1. Ga$_6$P$_3$As$_2$Sb (P3m1, no. 156): DFT-LDA volume 22.0 Å³ per atom